{"compound": "non-crystalline InGaZnO4 formed by cooling at 3 kelvin per picosecond", "system": "O atom (bonded to 1 In, 1 Ga and 2 Zn at 1.87 to 2.24 Å), defect-free, melt-quenched sample 2", "method": "r2SCAN with semicore states", "remark": "such values missed their lab check; a learned potential made the glass", "quadrupole coupling C_Q of ¹⁷O [MHz]": -2.97}